Computed values

* AuAg9InBi (Amm2, #38): r²SCAN mean distance from Bi to its 12 nearest neighbours 3.052 Å
* In (I4/mmm), (101) surface, 13.5 Å film: MACE-MPA-0 (machine-learned potential) (remark: doubtful) surface energy 0.31 J/m² [observed: In (I4/mmm): mean surface energy 0.674 J/m² (high temperature, near melting point)]
* TaMoS4 (P-6m2, #187), neutral Mo vacancy (VMo), 24-atom simulation cell: PBE+D3(BJ) mean outward shift of the defect site's first shell of neighbours 0.040 Å, largest shift of a host atom 0.058 Å
* NaI3O8 (P-4): PBE0 computed band gap 5.23 eV
* GeSc2Se2Te2 (010) (Imm2, #44), film 8.7 angstroms in thickness: PET-MAD-S 1.6 (machine-learned potential) surface energy 0.29 J/m²
* yttrium niobate (P2_1, #4): SevenNet-0 (machine-learned potential) lowest optical phonon at the zone centre (negative if imaginary) 75.35 cm⁻¹
* NbSnS3Se (Cm), sheet, 1 layer: r²SCAN+D3(BJ) cleavage energy 0.32 J/m²
* CuInSeS (Cc, #9): GGA-PBEsol energy of formation -0.47 eV per atom
* aluminum monoxycarbide (11-20) (P-6m2, #187), film 8.6 angstroms in thickness: optB88-vdW computed smallest direct gap 2.446 eV
* Ca2SiCO6 (R32, #155), substitutional Mg impurity at the Ca site (MgCa), substituted fraction x = 1/8: SevenNet-l3i5 (machine-learned potential) substitution energy 1.47 eV
* In3P2As (P-3m1): GGA-PBEsol energy of formation -0.05 eV per atom
* Pb3Se2Te (110) (I4/mmm, #139), film 12.5 angstroms in thickness: GGA-PBEsol computed smallest direct gap 0.718 eV
* AuAlSe2 (Pmn2_1, #31): SevenNet-0+D3(BJ) (machine-learned potential) (remark: without LO-TO splitting) top optical phonon 359 cm⁻¹
* PtAu (P-6m2, #187): GGA-PBE (remark: doubtful) density of states within about 0.2 eV of the Fermi level 0.490 states/eV per atom
* WVSi4 (P-1, #2): r²SCAN density of states within about 0.4 eV of the Fermi level 0.301 states/eV per atom
* Sc4AlInN6 (010) (Cmmm, #65), film 20.2 angstroms in thickness: LDA (VWN) (remark: doubtful: it includes the strain energy of another functional's geometry) surface energy 1.31 J/m²
* Al3As2Sb (010) (Imm2, #44), film 18.8 angstroms in thickness: PW91 electron affinity 4.28 eV
* Na2Au2TeSe (Amm2): MACE-MPA-0 (machine-learned potential) (remark: doubtful) volume 26.3 Å³ per atom
* GeSiCSn (Pm, #6): vdW-DF-cx density of states within about 0.4 eV of the Fermi level 0.094 states/eV per atom
* MgSnI4Br2, two-dimensional structure: LAK computed band gap 1.81 eV
* ordered Hg0.75Zn0.25Se0.5Te0.5 (P1, #1), neutral Hg vacancy (VHg) (next to 1 Se and 3 Te), 32-atom supercell, referenced to the pure elements: PET-OMat-S (machine-learned potential) defect formation energy 1.27 eV
* Au4KSn2 (I4/mcm), Rb atom occupying a K lattice site, 1 out of 4: r²SCAN+rVV10 (remark: doubtful: it includes the strain energy of another functional's geometry) substitution energy 0.07 eV
* hcp elemental silver (0001) (P6_3/mmc, #194), film 12.1 angstroms in thickness: PBE+SOC density of states within about 0.2 eV of the Fermi level 0.292 states/eV per atom
* CaCd2Sb2 (P-3m1), (10-11) surface, 7.1 Å film: HSE06@PBE ionization potential 4.77 eV